## Sr2ZnAgP2 (P-6m2)
r2SCAN-L results
calculated E_gap: 0.00 eV

## CdZnGeO4 (Imma), on the lattice of CdZnSnO4
HSE06 results
calculated E_gap: 1.88 eV

## Sc4As3Se (Pm-3m)
HSE06 results
calculated E_gap: 0.00 eV

## HfZrGe2O8 (Cm)
vdW-DF3-opt1 results
calculated E_gap: 3.47 eV